L11 PtCu(10-10) slab, d_slab = 3.9 Å by GGA-PBEsol → average DOS within approximately ±0.2 eV of the Fermi level 0.851 states/eV per atom
3R-NbS2, sheet, 1 monolayer by DFT-LDA → average DOS within approximately ±0.2 eV of the Fermi level 0.921 states/eV per atom
TaSiC2 (P63mc), (11-20) surface, 6.4 Å film by GGA-PBEsol → average DOS within approximately ±0.2 eV of the Fermi level 0.262 states/eV per atom
MoTiC2(11-20) slab (P-6m2), d_slab = 5.4 Å by GGA-PBE (remark: doubtful: the cells may differ in a second way, such as a distortion that only some of them made, so their differences needn't come from the stated change) → average DOS within approximately ±0.2 eV of the Fermi level 0.498 states/eV per atom
AgSe(110) slab (F-43m), d_slab = 10.5 Å by GGA-PBEsol → average DOS within approximately ±0.2 eV of the Fermi level 0.937 states/eV per atom
beta-CoAl(110) slab, d_slab = 4.0 Å by GGA-PBE → average DOS within approximately ±0.2 eV of the Fermi level 1.400 states/eV per atom
LiNiSSe(11-20) slab (P3m1), d_slab = 6.9 Å by PBE+rVV10L → average DOS within approximately ±0.2 eV of the Fermi level 0.523 states/eV per atom
hcp Au (P63/mmc), (0001) surface, 17.1 Å film by revPBE+D3(BJ) → average DOS within approximately ±0.2 eV of the Fermi level 0.317 states/eV per atom
TaWSi4, (010) film, film thickness ca. 8 Å, Miller indices {001} in the underlying tetragonal lattice, Ge substitution at the outermost Si positions by LDA (VWN) (remark: doubtful) → average DOS within approximately ±0.2 eV of the Fermi level 0.441 states/eV per atom
PtAgCuZn (Pmm2), (110) surface, 4.5 Å film by r2SCAN meta-GGA → average DOS within approximately ±0.2 eV of the Fermi level 0.350 states/eV per atom
WSiGe(010) slab (Pmmn), d_slab = 4.0 Å by GGA-PBE → average DOS within approximately ±0.2 eV of the Fermi level 1.129 states/eV per atom
K(111) slab (Im-3m), d_slab = 12.2 Å by PBE+D2 → average DOS within approximately ±0.2 eV of the Fermi level 0.767 states/eV per atom
HfZrN2 (P4/mmm), (110) surface, 6.9 Å film by LDA (VWN) → average DOS within approximately ±0.2 eV of the Fermi level 0.366 states/eV per atom
ScAg, (110) film, ~7 Å thick by GGA-PBEsol → average DOS within approximately ±0.2 eV of the Fermi level 1.225 states/eV per atom
rocksalt ZrC(110) slab, d_slab = 10.0 Å by GGA-PBE → average DOS within approximately ±0.2 eV of the Fermi level 0.325 states/eV per atom
Tl2WCl6 (Fm-3m), (111) surface, 17.4 Å film by GGA-PBE → average DOS within approximately ±0.2 eV of the Fermi level 1.250 states/eV per atom